pre-reaction complex of the gas-phase ligand exchange TaBr5 + SiH(CH3)3 → TaHBr4 + SiBr(CH3)3, singlet by ωB97X-D3(BJ) => scissile Ta–Br bond distance 2.47 Å, Mayer bond order (MBO) of the Ta–Br bond cleaved during the reaction 1.11, scissile Si–H bond distance 1.52 Å, Mayer bond order (MBO) of the Si–H bond cleaved during the reaction 0.58, Ta–H distance (bond formed in the reaction) 1.96 Å, MBO of the Ta–H bond that forms in the reaction 0.28